Calculated properties

r2SCAN+rVV10 gives Ba₃U₂SnS₉ (#164) a Ba 5p orbital occupancy per atom of 6.0, a barycentre of the filled part of the Ba 5p band referenced to the valence band edge Ev of -14.19 eV, a U 6d orbital occupancy per atom of 2.8, a U 5f orbital occupancy per atom of 2.9, a barycentre of the filled part of the U 5f band referenced to the valence band edge Ev of -1.49 eV and a Sn 5s orbital occupancy per atom of 1.4.